Task: estimate the DFT-PBEsol result for NaAs (P212121) (at 3 GPa) (remark: doubtful: the cell may not be fully relaxed).
Answer: b-axis lattice constant 5.961 angstrom and c 10.13 angstrom

Q: What does DFT-PBE give for Cs2PdI2F4 (C2/m) (-0.5% uniaxial strain along [010])?
A: The b-axis lattice constant is 7.340 angstrom.

Task: estimate the DFT-PBEsol result for sodium gold chloride (NaAuCl2) (Amm2, orthorhombic) (1 GPa).
Answer: b-axis lattice constant 3.593 angstrom, mass density 5.829 g/cm3, mean nearest-neighbour distance 2.639 angstrom, minimum first-shell distance around Na 2.704 angstrom and relative change in volume ΔV/V0 -3.434 %

Task: estimate the DFT-PBEsol result for Co2NiAl (Pmmm) (remark: doubtful).
Answer: b-axis lattice constant 3.354 angstrom